DFT results

InAu2Sc (Fm-3m, no. 225) / r²SCAN+rVV10 / elongation of the equilibrium shape 1 / flatness of the equilibrium shape 1 / share of the equilibrium shape on its main form of face 35 % / mean surface energy of the equilibrium shape 1.363 J/m² / formation energy of a 5 nm particle -0.491 eV per atom / sphericity of the equilibrium shape 0.97
La4B2N5 (C2/m, no. 12) / DFT-r2SCAN / elongation of the equilibrium shape 1.16 / flatness of the equilibrium shape 1.061 / share of the equilibrium shape on its main form of face 29 % / mean surface energy of the equilibrium shape 1.14 J/m² / formation energy of a 5 nm particle -1.389 eV per atom / sphericity of the equilibrium shape 0.92
WTe2 (Pmn21, no. 31) / r²SCAN+D4 / elongation of the equilibrium shape 1.1 / flatness of the equilibrium shape 3.87 / share of the equilibrium shape on its main form of face 66 % / mean surface energy of the equilibrium shape 0.33 J/m² / formation energy of a 5 nm particle -0.022 eV per atom / sphericity of the equilibrium shape 0.68
RhNi2La2 (Immm, no. 71) / DFT-r2SCAN / elongation of the equilibrium shape 1.01 / flatness of the equilibrium shape 1.116 / share of the equilibrium shape on its main form of face 36 % / mean surface energy of the equilibrium shape 1.08 J/m² / formation energy of a 5 nm particle -0.276 eV per atom / sphericity of the equilibrium shape 0.96
KAs (P212121, no. 19) / r²SCAN+rVV10 / elongation of the equilibrium shape 1.71 / flatness of the equilibrium shape 1.02 / share of the equilibrium shape on its main form of face 50 % / mean surface energy of the equilibrium shape 0.36 J/m² / formation energy of a 5 nm particle -0.499 eV per atom
ZrSi2-type HfGe2 / DFT-r2SCAN / elongation of the equilibrium shape 1.07 / flatness of the equilibrium shape 1.22 / share of the equilibrium shape on its main form of face 29 % / mean surface energy of the equilibrium shape 1.194 J/m² / formation energy of a 5 nm particle -0.311 eV per atom / sphericity of the equilibrium shape 0.94
NiAs-type BiNi / r²SCAN+rVV10 (remark: with most of the surface rearranged) / elongation of the equilibrium shape 1.16 / flatness of the equilibrium shape 1 / share of the equilibrium shape on its main form of face 51 % / mean surface energy of the equilibrium shape 0.90 J/m² / formation energy of a 5 nm particle 0.137 eV per atom / sphericity of the equilibrium shape 0.95
stannite CdCu2GeSe4 / r²SCAN+rVV10 / elongation of the equilibrium shape 1 / flatness of the equilibrium shape 1.35 / mean surface energy of the equilibrium shape 0.573 J/m² / formation energy of a 5 nm particle -0.296 eV per atom / sphericity of the equilibrium shape 0.94
Mg3Cd2In6 (P-1) / r²SCAN+rVV10 / elongation of the equilibrium shape 1.04 / flatness of the equilibrium shape 1.05 / share of the equilibrium shape on its main form of face 23 % / mean surface energy of the equilibrium shape 0.61 J/m² / formation energy of a 5 nm particle 0.067 eV per atom / sphericity of the equilibrium shape 0.92
Sm5Tl2 (C2/c) / DFT-r2SCAN / elongation of the equilibrium shape 1.03 / flatness of the equilibrium shape 1.034 / share of the equilibrium shape on its main form of face 24 % / mean surface energy of the equilibrium shape 0.94 J/m² / sphericity of the equilibrium shape 0.95
MnCo10B3 (Fm-3m) / DFT-r2SCAN / elongation of the equilibrium shape 1 / flatness of the equilibrium shape 1 / mean surface energy of the equilibrium shape 2.489 J/m² / formation energy of a 5 nm particle 0.106 eV per atom / sphericity of the equilibrium shape 0.98
Hf11N12 (P-1, no. 2) / DFT-r2SCAN / elongation of the equilibrium shape 1.03 / flatness of the equilibrium shape 1.11 / share of the equilibrium shape on its main form of face 36 % / mean surface energy of the equilibrium shape 1.638 J/m² / formation energy of a 5 nm particle -1.766 eV per atom / sphericity of the equilibrium shape 0.82
Ir5Fe (Cmmm, no. 65) / DFT-r2SCAN / elongation of the equilibrium shape 1.01 / flatness of the equilibrium shape 1.01 / mean surface energy of the equilibrium shape 2.58 J/m² / formation energy of a 5 nm particle 0.229 eV per atom / sphericity of the equilibrium shape 0.92
Sc2Cu3Si (P63/mmc) / DFT-r2SCAN / elongation of the equilibrium shape 1.01 / flatness of the equilibrium shape 1 / share of the equilibrium shape on its main form of face 29 % / mean surface energy of the equilibrium shape 1.65 J/m² / formation energy of a 5 nm particle -0.276 eV per atom / sphericity of the equilibrium shape 0.97
La3GaSi3 (Imm2) / DFT-r2SCAN / elongation of the equilibrium shape 1.17 / flatness of the equilibrium shape 1.21 / share of the equilibrium shape on its main form of face 49 % / mean surface energy of the equilibrium shape 0.86 J/m² / formation energy of a 5 nm particle -0.625 eV per atom / sphericity of the equilibrium shape 0.89
Ni6Er3Si2 (Im-3m, no. 229) / DFT-r2SCAN / elongation of the equilibrium shape 1 / flatness of the equilibrium shape 1 / mean surface energy of the equilibrium shape 1.80 J/m² / formation energy of a 5 nm particle -0.487 eV per atom / sphericity of the equilibrium shape 0.95
CoFe3 (P4/mmm, no. 123) / r²SCAN+rVV10 / elongation of the equilibrium shape 1 / flatness of the equilibrium shape 1 / mean surface energy of the equilibrium shape 3.082 J/m² / formation energy of a 5 nm particle 0.141 eV per atom / sphericity of the equilibrium shape 0.98
Cu2RbSe2 (I4/mmm, no. 139) / r²SCAN+rVV10 / elongation of the equilibrium shape 1 / flatness of the equilibrium shape 1.213 / mean surface energy of the equilibrium shape 0.42 J/m² / formation energy of a 5 nm particle -0.573 eV per atom / sphericity of the equilibrium shape 0.89
GaSc4Te3 (P2/c, no. 13) / DFT-r2SCAN / elongation of the equilibrium shape 1.03 / flatness of the equilibrium shape 1.039 / share of the equilibrium shape on its main form of face 55 % / mean surface energy of the equilibrium shape 0.57 J/m² / formation energy of a 5 nm particle -1.043 eV per atom / sphericity of the equilibrium shape 0.84
Ga3ZnY2 (P3m1, no. 156) / DFT-r2SCAN / elongation of the equilibrium shape 1 / flatness of the equilibrium shape 1.17 / share of the equilibrium shape on its main form of face 37 % / mean surface energy of the equilibrium shape 1.16 J/m² / formation energy of a 5 nm particle -0.502 eV per atom / sphericity of the equilibrium shape 0.93
Ta3S4 (P63/m) / r²SCAN+rVV10 / elongation of the equilibrium shape 1.21 / flatness of the equilibrium shape 1 / share of the equilibrium shape on its main form of face 45 % / mean surface energy of the equilibrium shape 1.08 J/m² / formation energy of a 5 nm particle -0.992 eV per atom / sphericity of the equilibrium shape 0.95
MnPt6Sb (P4/mmm) / DFT-r2SCAN (remark: with most of the surface rearranged) / elongation of the equilibrium shape 1 / flatness of the equilibrium shape 1.19 / mean surface energy of the equilibrium shape 1.47 J/m² / formation energy of a 5 nm particle -0.177 eV per atom / sphericity of the equilibrium shape 0.94
CuNb2Si2 (Immm, no. 71) / DFT-r2SCAN / elongation of the equilibrium shape 1.2 / flatness of the equilibrium shape 1.103 / share of the equilibrium shape on its main form of face 38 % / mean surface energy of the equilibrium shape 1.89 J/m² / formation energy of a 5 nm particle -0.331 eV per atom / sphericity of the equilibrium shape 0.93
Ni2HfSi2 (I4/mmm, no. 139) / DFT-r2SCAN / elongation of the equilibrium shape 1 / flatness of the equilibrium shape 1.267 / mean surface energy of the equilibrium shape 1.93 J/m² / formation energy of a 5 nm particle -0.565 eV per atom / sphericity of the equilibrium shape 0.92
mitrofanovite Pt3Te4 / r²SCAN+D4 / elongation of the equilibrium shape 1 / flatness of the equilibrium shape 2.97 / share of the equilibrium shape on its main form of face 52 % / mean surface energy of the equilibrium shape 0.55 J/m² / formation energy of a 5 nm particle -0.287 eV per atom / sphericity of the equilibrium shape 0.77
Nd4AsS3 (I4/mmm, no. 139) / r²SCAN+rVV10 / elongation of the equilibrium shape 1 / flatness of the equilibrium shape 1.01 / mean surface energy of the equilibrium shape 0.83 J/m² / formation energy of a 5 nm particle -2.037 eV per atom / share of the equilibrium shape on {001} 33.4 %
Al2NiSc (Cmcm, no. 63) / DFT-r2SCAN / elongation of the equilibrium shape 1.01 / flatness of the equilibrium shape 1.097 / share of the equilibrium shape on its main form of face 32 % / mean surface energy of the equilibrium shape 1.79 J/m² / formation energy of a 5 nm particle -0.465 eV per atom / sphericity of the equilibrium shape 0.96
Ta4N5 (I4/m, no. 87) / DFT-r2SCAN / elongation of the equilibrium shape 1 / flatness of the equilibrium shape 1.02 / share of the equilibrium shape on its main form of face 60.5 % / mean surface energy of the equilibrium shape 1.60 J/m² / formation energy of a 5 nm particle -1.108 eV per atom / sphericity of the equilibrium shape 0.83
Al3Pu2Ge3 (Pmmm, no. 47) / r²SCAN+rVV10 (remark: with most of the surface rearranged) / elongation of the equilibrium shape 1.06 / flatness of the equilibrium shape 1.111 / mean surface energy of the equilibrium shape 1.37 J/m² / formation energy of a 5 nm particle -0.243 eV per atom / sphericity of the equilibrium shape 0.97
LaCu3 (Pnma) / DFT-r2SCAN / elongation of the equilibrium shape 1.08 / flatness of the equilibrium shape 1.02 / share of the equilibrium shape on its main form of face 22 % / mean surface energy of the equilibrium shape 1.138 J/m² / formation energy of a 5 nm particle 0.012 eV per atom / sphericity of the equilibrium shape 0.96
WY2O6 (P212121, no. 19) / DFT-r2SCAN / elongation of the equilibrium shape 1.18 / flatness of the equilibrium shape 1.02 / share of the equilibrium shape on its main form of face 80 % / mean surface energy of the equilibrium shape 0.95 J/m² / formation energy of a 5 nm particle -3.192 eV per atom
YTa3C4 (Cmmm) / DFT-r2SCAN / elongation of the equilibrium shape 1.08 / flatness of the equilibrium shape 1.01 / mean surface energy of the equilibrium shape 1.434 J/m² / formation energy of a 5 nm particle -0.478 eV per atom / sphericity of the equilibrium shape 0.81